At the HSE level, a (11-20) slab of Ba₂PdAu₆Si (space group #166) (9.9 Å film) shows a work function of 3.92 eV.